Simulation summary

With HSE06 on r²SCAN geometries, we obtain for an O atom (bonded to 2 In and 1 Ga; to 1 In, 1 Ga and 1 Zn without the defect; 3.49 Å from the defect) at interstitial H (charge +1; as a hydroxyl; nearest metals Ga at 2.5 Å, Ga at 2.7 Å, In at 2.8 Å, Ga at 3.3 Å and Ga at 3.9 Å) in amorphous InGaZnO4 of low density (4.75 g/cm³) (remark: such values missed their lab check; a learned potential made the glass; includes a lasting rearrangement of the glass) a ¹⁷O quadrupolar coupling constant C_Q of -5.17 MHz.